We ran r2SCAN on NbAl5 (space group P6322) and found that its enthalpy of formation is -0.23 eV per atom.
We ran PBEsol on Y4ZrRh2N (space group C2/c) and found that its enthalpy of formation is -0.90 eV per atom.
We ran r2SCAN on V2Mn3Fe4AlSi2 (space group P-3m1) and found that its enthalpy of formation is -0.27 eV per atom.
When KNaMo2O4 (space group R-3m) is calculated with r2SCAN+U, the enthalpy of formation is -1.95 eV per atom.
We ran r2SCAN+rVV10 on Mo5Si3Te3Se7S6 (space group Pm) and found that its enthalpy of formation is -0.64 eV per atom.
When PdBi2 (space group Fm-3m) is calculated with r2SCAN+rVV10, the enthalpy of formation is -0.22 eV per atom.
When Hf3TlN (space group Cmcm) is calculated with r2SCAN, the enthalpy of formation is -0.85 eV per atom.
We ran r2SCAN on Heusler Rh2MnSn and found that its enthalpy of formation is -0.56 eV per atom.
When SnS2 (space group I-42d) is calculated with HSE06+D3, the enthalpy of formation is -0.40 eV per atom. Experiment gives SnS2 (P-3m1) a formation enthalpy of -167.4 kJ/mol (298 K).
We ran HSE06 on Li2ScMgSnSb (space group R3m) and found that its enthalpy of formation is -0.55 eV per atom.
We ran r2SCAN+U+rVV10 on PbMnSBr2 (space group Cmcm) and found that its enthalpy of formation is -1.06 eV per atom.
When Li2PdSi (space group R-3m) is calculated with r2SCAN, the enthalpy of formation is -0.51 eV per atom.
We ran r2SCAN on Tl2La2GeSiO8 (space group P2_1) and found that its enthalpy of formation is -2.62 eV per atom.
We ran r2SCAN on LaCoGe (space group P-62m) and found that its enthalpy of formation is -0.41 eV per atom.
When NbAl3B8 (space group P6/mmm) is calculated with r2SCAN, the enthalpy of formation is -0.23 eV per atom.
When LiCuRu4O8 (space group F-43m) is calculated with r2SCAN, the enthalpy of formation is -1.12 eV per atom.
When CsHf2Zr4As3Te6 (space group C2/m) is calculated with PBEsol, the enthalpy of formation is -1.07 eV per atom.
We ran HSEsol on YBiO3 (space group R3c) and found that its enthalpy of formation is -2.44 eV per atom.
We ran r2SCAN+rVV10 on CaPbSnTe3 (space group I4mm) and found that its enthalpy of formation is -0.89 eV per atom.
When Te7S2 (space group P-3m1) is calculated with r2SCAN+rVV10, the enthalpy of formation is 0.09 eV per atom.
We ran r2SCAN on Li3CdGeP3 (space group Cc) and found that its enthalpy of formation is -0.50 eV per atom.
When ZnMnS2 (space group P-4m2) is calculated with HSE06, the enthalpy of formation is -1.08 eV per atom.
We ran PBEsol on ZrN (space group P63/mmc) and found that its enthalpy of formation is -1.89 eV per atom. When ZrN (Fm-3m) is measured, the formation enthalpy is -368.4 kJ/mol (298 K).
When cubic perovskite BaMoO3 (space group Pm-3m) is calculated with r2SCAN+rVV10, the enthalpy of formation is -2.72 eV per atom. In experiments on it, the formation enthalpy is -1234 kJ/mol.
We ran r2SCAN on VBO4 (space group P-43n) and found that its enthalpy of formation is -2.47 eV per atom.
When CsCuGeTe3 (space group C222_1) is calculated with r2SCAN+rVV10, the enthalpy of formation is -0.42 eV per atom.
When Na9Tl3Bi4 (space group Pm-3m) is calculated with r2SCAN+rVV10, the enthalpy of formation is -0.40 eV per atom.
We ran HSE06 on SrLa2Se2S2 (space group Fdd2) and found that its enthalpy of formation is -2.34 eV per atom.
We ran r2SCAN on Y4GaSe3 (space group Cmcm) and found that its enthalpy of formation is -1.72 eV per atom.
When CdI2-type titanium(II) chloride is calculated with r2SCAN+rVV10, the enthalpy of formation is -1.86 eV per atom. As measured, it has a formation enthalpy of -123.2 kcal/mol, or -1.781 eV/atom (CdI2 type, 298 K).
When Tl2GeTe3 (space group Pnma) is calculated with r2SCAN, the enthalpy of formation is -0.26 eV per atom.
We ran r2SCAN on MgHf2TiN4 (space group R-3m) and found that its enthalpy of formation is -1.78 eV per atom.